First-principles data

formula & symmetry & functional & energy of formation [eV per atom] \\
\hline
CuCoTi2 & P21/m & DFT-LDA & -0.19 \\